Calculated properties

gallium(III) arsenide (GaAs), W on the Ga site (W_Ga), defect charge +1, spin quantum number 1, point symmetry close to -43m (Td)
functional: HSE06
net spin magnetization summed over all As sites: 0.05 electrons
net spin magnetization summed over all Ga sites: 0.28 electrons
net spin magnetization summed over all W sites: 1.67 electrons